{"formula": "clean ruthenium (0001) surface", "case": "(cyclopentadienyl)tris(dimethylamido)hafnium adsorbed on a full inhibitor layer of iodoethane (bound by EtI → C2H4* + I* + ½ H2; 2.5 per nm²), less one molecule per cell,, 1.57 nm² cell, gas at 10 Pa", "xc": "transition-state theory on r²SCAN+rVV10", "remark": "not checked against measurements; with estimated vibrations", "log10 of the equilibrium site occupancy (fraction of sites) by the intact molecule at 250 °C, neglecting reactions": 0.0}
{"formula": "an isolated pair of neutral S and Ir atoms", "case": "lowest electronic state found, relative to the separate atoms", "xc": "scalar-relativistic CCSD(T)", "remark": "not checked against measurements; lacks spin-orbit coupling, which matters here", "V(r = 1.6 Å) [eV]": 1.395, "V(r = 1.8 Å) [eV]": -2.904, "V(r = 2 Å) [eV]": -4.130}
{"formula": "amorphous In-Ga-Zn oxide (In:Ga:Zn = 4:2:3)", "case": "Ga atom (bonded to 5 O at 1.86 to 2.07 Å), defect-free, quenched sample 2", "xc": "r²SCAN with semicore states", "remark": "such values missed their lab check; a learned potential made the glass", "⁷¹Ga quadrupole coupling constant (C_Q) [MHz]": -11.3}
{"formula": "the gas-phase dissociative ionization e⁻ + Mo(allyl)3 → Mo(allyl)2 + allyl⁺ + 2 e⁻", "xc": "r²SCAN-D4//ωB97X-D3(BJ)", "remark": "not checked against measurements; a ground state's spin is unsure", "thermochemical threshold at 0 K [eV]": 10.76}
{"formula": "formerly bare GaN(10-10) after exchanging 1.0 N per nm² for Cl at 3 Cl per N", "case": "reaction N(surface) + 3 HCl(g) → 3 Cl(surface) + NH3(g), 0.99 nm² cell", "xc": "HSE06//r²SCAN+rVV10", "remark": "not checked against measurements", "average ΔE of reaction over the coverage range from zero to the present coverage [eV]": -4.21}
{"formula": "monoclinic HfO2", "sg": "P21/c", "case": "W on Hf's site next to a vacancy of O, in its lowest form at each charge", "xc": "DFT (r2SCAN)", "remark": "not checked against measurements", "trace of the relaxation volume tensor for q = +1, EF at the VBM [Å³]": -5.4, "defect relaxation volume in charge state +1 at EF = E_CBM [Å³]": -4.5}
{"formula": "hydroxyl-terminated α-Al2O3(0001) (15.3 μ-OH/nm²)", "case": "band of the bend of OH bonded to two Al (the highest in wavenumber of 3 such; 5 modes per cell) at the reacting site before the step O-H* + MoCl5 → O-MoCl4* + HCl, 1.4 nm² cell", "xc": "DFT (PBEsol)", "remark": "not checked against measurements; rough, from few k-points", "IR intensity per cell summed over both in-plane directions [km/mol]": 910}
{"formula": "CH3OH* → CH3* + OH* on CO/Rh(111) (CO precoverage = 6.0 nm⁻²)", "case": "1.01 nm² cell", "xc": "harmonic transition-state theory on RPBE//rev-vdW-DF2", "200 °C forward rate constant, log10(k/s⁻¹)": -5.4, "300 °C forward rate constant, log10(k/s⁻¹)": -2.3, "400 °C forward rate constant, log10(k/s⁻¹)": -0.1, "log10 of the reverse rate coefficient in s⁻¹ per surface site at 300 °C, for unit coverages of the reacting species": 0.4, "base-10 logarithm of the reaction probability per incident gas molecule at 300 °C, if not blocked by the layer": -17.7}
{"formula": "rutile TiO2 with 1 Ti replaced by Zr in a supercell of 16 formula units", "case": "stress-free, space group Fmmm", "xc": "HSE06 on r²SCAN+rVV10 geometries", "remark": "not checked against measurements; its symmetry isn't settled", "computed E_gap [eV]": 3.4}
{"formula": "InP", "sg": "F-43m", "case": "slip by 1/2[1-10] on (111), in the shuffle set, with 2×10²⁰ free holes per cm³", "xc": "DFT (r2SCAN)", "remark": "not checked against measurements", "unstable stacking fault energy γ_usf with in-plane relaxation also allowed [mJ/m²]": 901, "fraction of the full slip at which the generalized stacking fault energy peaks, also relaxed laterally": 0.5}
{"formula": "amorphous InGaZnO_x (In/Ga/Zn molar ratio 2/1/2)", "case": "H atom (neighbours Zn at 1.70 Å (which has 3 O), In at 1.81 Å (5 O), In at 2.44 Å (5 O); nearest O at 2.39 and 2.44 Å) at interstitial H (charge -1; as H on metal; nearest metals Zn at 1.7 Å, In at 1.8 Å, In at 2.4 Å, In at 3.1 Å and Zn at 3.6 Å)", "xc": "LAK on r²SCAN geometries", "remark": "such values missed their lab check, which had only other elements; a learned potential made the glass; usually not the lowest form at this charge", "nuclear quadrupole coupling constant C_Q of ²H [MHz]": 0.063, "ηQ": 0.50}
{"formula": "ZrSiO4", "sg": "I41/amd", "case": "interstitial F, in the lowest form on its migration path", "xc": "DFT (r2SCAN)", "remark": "a rival form or path lies close; not checked against measurements", "trace of the relaxation volume tensor for q = -1, EF at the VBM [Å³]": 3.4, "defect relaxation volume in charge state -1 at EF = E_CBM [Å³]": -1.0}
{"formula": "β-Si3N4(0001) with 6.0 NH2 and 6.0 NH per nm²", "case": "reaction N-H* + Ti(NMe2)4 → N-Ti(NMe2)3* + HNMe2 (first ligand exchange), 1.50 nm² cell", "xc": "transition-state theory on HSE06-D3(BJ)//r²SCAN+rVV10", "remark": "r2SCAN+rVV10 missed its lab check on barriers", "base-10 logarithm of the rate constant (s⁻¹) at 100 °C, with the adsorbed state as the initial state": -2.6, "base-10 logarithm of the rate constant (s⁻¹) at 200 °C, with the adsorbed state as the initial state": 0.7, "base-10 logarithm of the rate constant (s⁻¹) at 300 °C, with the adsorbed state as the initial state": 2.8, "base-10 logarithm of the rate constant (s⁻¹) at 400 °C, with the adsorbed state as the initial state": 4.3}
{"formula": "thermal ALD of TiAl on Al-terminated γ-TiAl(110) using Ti(CH3)Cl3 followed by AlH(CH3)2", "case": "doses: 10 Pa for 2 s then 100 Pa for 10 s, with 5 s purges", "xc": "a mean-field microkinetic model on RPBE//rev-vdW-DF2 (worse than guessing on published processes)", "remark": "this model missed its lab check; growth from the precursor alone may be false; the model has no sink for the precursor's carbon, so any that stays limits growth; some by-products' volatility is assumed; saturation is unsure, as dense layers rebuild the surface; the cycles deposit an excess of the co-reactant's metal, off the film's composition, with solid C favoured; the amount may depend on the film's assumed reach; the co-reactant alone keeps depositing its own metal; the precursor alone deposits more if its residues can form a compound", "net GPC (Al, 400 °C) [atoms/nm²]": 280, "net GPC (Ti, 400 °C) [atoms/nm²]": 17}
{"formula": "Mo(CO)6(ads) on bare monoclinic-phase WO3(001)", "case": "coverage 0.92 per nm², intact", "xc": "r²SCAN+rVV10", "shortest O(adsorbate)-W(surface) bond length [angstrom]": 2.59, "largest Δr(Mo–C) upon adsorption [angstrom]": -0.034, "largest Δr(C–O) upon adsorption [angstrom]": 0.014}
{"formula": "the gas-phase ion-pair formation e⁻ + BMe(OtBu) → BMe⁺ + OtBu⁻ + e⁻", "xc": "ωB97M-V//ωB97X-D3(BJ)", "remark": "not checked against measurements", "thermochemical threshold at 0 K [eV]": 11.64}